When GaVO4 (F-43m) is calculated with DFT-r2SCAN, the calculated VBM–CBM gap is 3.97 eV. When Na4KI5 (Immm) is calculated with DFT-HSE06, the calculated VBM–CBM gap is 4.58 eV. When Li2Ga2SeS3 (C2) is calculated with DFT-HSE06, the calculated VBM–CBM gap is 3.91 eV. We ran DFT-r2SCAN on Cd3Zn2Se2Te3 (Imm2) (-1% biaxial strain in the (010) plane) and found that its calculated VBM–CBM gap is 1.06 eV. We ran DD-r2SCANH on HfSn3S8 (R-3m) and found that its calculated VBM–CBM gap is 1.89 eV. We ran DFT (LDA) on Cu3SbS4 (P-43m) (-2.4% [111] uniaxial strain) and found that its calculated VBM–CBM gap is 0.00 eV. In experiments on unstrained Cu3SbS4 (famatinite, I-42m), the band gap is 0.74 eV (298 K). When La2YScO6 (P1) is calculated with optB88-vdW, the calculated VBM–CBM gap is 4.14 eV. When YRu2GeSi (I4mm) (under biaxial strain of +2% in the (001) plane) is calculated with HSE12+SOC, the calculated VBM–CBM gap is 0.00 eV. When CaMn2Ge2 (Fmmm) is calculated with DFT-HSE06, the calculated VBM–CBM gap is 0.00 eV. We ran WC on Ag2YGaSe4 (I-4) and found that its calculated VBM–CBM gap is 1.13 eV. When rhombohedral LaAlO3 (R-3c) (-1% uniaxial strain along [11-20]) is calculated with DFT-PBEsol, the calculated VBM–CBM gap is 3.43 eV. In experiments on unstrained LaAlO3 (perovskite, R-3c), the band gap is 5.6 eV. When TaTiSi (Cmcm) is calculated with DFT-HSE06, the calculated VBM–CBM gap is 0.00 eV. When TiNbGaAl (Pmmm) (under biaxial strain of +2% in the (100) plane) is calculated with r2SCAN+SOC, the calculated VBM–CBM gap is 0.00 eV. We ran v2-sregTM on CdPb2S3 (Immm) (under biaxial strain of +1.6% in the (001) plane) and found that its calculated VBM–CBM gap is 0.78 eV. We ran DFT-HSE06 on WMoO6 (R3m) (+2% [0001] uniaxial strain) and found that its calculated VBM–CBM gap is 3.51 eV. When ZnS (P3m1) (+2.4% biaxial strain in the (0001) plane) is calculated with GW (G₀W₀@PBE), the calculated VBM–CBM gap is 3.09 eV. In the lab, unstrained ZnS (phase not stated) shows a band gap of 3.68 eV (300 K, direct).